Computed values

- reaction Mo(C6H6)* + O* → Mo* + cyclo[CH(O)CHCHCHCHCH]* on Mo(111): RPBE//rev-vdW-DF2 (remark: the saddle is only one stage's, and another may be higher; DFT didn't follow the whole path) activation barrier from the separately adsorbed reactants 2.33 eV
- Al(CH3)Cp adsorbed on Al-terminated RuAl(100): rev-vdW-DF2 shortest bond from adsorbate Al to surface Ru 2.53 Å, shortest bond from adsorbate Al to surface Al 2.54 Å, shortest bond from adsorbate C to surface Al 2.24 Å, longest Al-C bond length within the adsorbate 2.15 Å, longest C-C bond length within the adsorbate 1.61 Å
- H-atom loss on electron ionization of gaseous YH2(NH2) (products: YH(NH2)⁺ + H + 2 e⁻): ωB97M-V//ωB97X-D3(BJ) (remark: not checked against measurements) thermochemical threshold energy at 0 K 8.86 eV
- W (Im-3m), free-standing 2.92 nm thick (110) film, 13 atomic layers: PBEsol + non-self-consistent spin-orbit coupling on rescaled r²SCAN geometries density of states at the Fermi level 0.517 states/(eV atom)
- AlN(10-10), with one NH2 on each top Al and one H on each top N, reaction N-H* + AlMe2Cl → N-AlMeCl* + CH4 (first ligand exchange), 0.93 nm² cell: transition-state theory on rev-vdW-DF2//r²SCAN+rVV10 (remark: r2SCAN+rVV10 missed its lab check on barriers) log10 of the rate of crossing the barrier in s⁻¹ (from the gas at 1 Torr, per free site, 300 °C) 2.2, log10 of the rate of crossing the barrier in s⁻¹ (from the gas at 1 Torr, per free site, 400 °C) 1.8, log10 of the rate constant of crossing the barrier in s⁻¹ (from the adsorbed state, 100 °C) -2.2, log10 of the rate constant of crossing the barrier in s⁻¹ (from the adsorbed state, 200 °C) 1.0, log10 of the rate constant of crossing the barrier in s⁻¹ (from the adsorbed state, 300 °C) 3.1, log10 of the rate constant of crossing the barrier in s⁻¹ (from the adsorbed state, 400 °C) 4.5
- amorphous In-Ga oxide (In:Ga = 1:1), In atom (bonded to 6 O; 3.08 Å from the defect) at interstitial H (charge +1; as a hydroxyl; nearest metals Ga at 2.4 Å, In at 2.7 Å, Ga at 3.0 Å, Ga at 3.0 Å and In at 3.1 Å): r2SCAN meta-GGA (remark: not checked against measurements; a learned potential made the glass; without the cell's charged background, about 0.2 eV higher per unit of positive charge; with the core hole its sign may differ) initial-state In 1s binding-energy shift (relative to its element's mean in the defect-free film) -0.36 eV, initial-state In 1s binding-energy shift (relative to the same atom without the defect) -0.05 eV
- amorphous In-Zn oxide (In:Zn = 1:1), O atom (bonded to 1 In and 2 Zn; 3.21 Å from the defect) at an O vacancy (charge 0; the missing O was bonded to 2 In and 1 Zn; nearest metals In at 1.7 Å, Zn at 2.0 Å, In at 2.2 Å, In at 3.1 Å and Zn at 3.8 Å): LAK on r²SCAN geometries (remark: such values missed their lab check; a learned potential made the glass) quadrupole coupling C_Q of ¹⁷O 3.94 MHz
- hydroxylated (0001) slab of wurtzite ZnO (bridging OH: 5.6 nm⁻²), surface Zn atom (bonded to 4 O, and to O of the adsorbate; 1.1 Å below the adsorbate-free surface's top heavy atom) beside the adsorbed product of the step OH* + CF3COOH → O2CCF3* + H2O, θ = 0.92 nm⁻²: r²SCAN ΔSCF on r²SCAN+rVV10 geometries (remark: its lab check passed, but had no case like this; the slab has an unscreened polarization field; the product may have lower forms) final-state (screening) part of the Zn 2p3/2 shift (relative to the substrate's own line) 0.37 eV
- gaseous C6H2F3 (SMILES Fc1[c]c(F)cc(F)c1): ωB97M-V//ωB97X-D3(BJ) (remark: not checked against measurements) adiabatic ionization energy 9.43 eV
- Be-Si co-doped wurtzite AlN with 12.5% Be and 12.5% Si on the cation sites, zero stress, one Al36Be6Si6N48 special quasirandom structure (SQS), single-domain: r²SCAN+rVV10 (remark: not checked against measurements) elastic constant C11 412 GPa, elastic constant C12 135 GPa, elastic constant C13 105 GPa, elastic constant C33 378 GPa, elastic constant C44 124 GPa
- gas-phase reaction AsH2(NH2) → AsH + NH3: transition-state theory on ωB97M(2)//PBE0-D3(BJ) (remark: not checked against measurements; the products need a change of spin) log10 of the high-pressure rate constant in s⁻¹ (200 °C) -9.1, log10 of the high-pressure rate constant in s⁻¹ (300 °C) -5.2, log10 of the high-pressure rate constant in s⁻¹ (400 °C) -2.4
- Si (silicon), V_Si-Sb_Si, defect charge of -1: r2SCAN meta-GGA (remark: such values missed their lab check; the ground state's spin is unsure; one k-point can split like atoms by about 0.3 eV; the frozen core may make Si's shifts 10 to 20% too large) initial-state Si 2p binding-energy shift from the perfect crystal (mean over 2 atoms 2.8 Å from the defect's centre, the lower in value of 2 sorts there) -0.41 eV, initial-state Si 2p binding-energy shift from the perfect crystal (mean over 4 atoms 2.8 Å from the defect's centre, the higher in value of 2 sorts there) -0.34 eV, initial-state Si 2p binding-energy shift from the perfect crystal (mean over 6 atoms 4.1 Å from the defect's centre) -0.38 eV, initial-state Si 2p binding-energy shift from the perfect crystal (mean over 6 atoms 4.7 Å from the defect's centre) -0.10 eV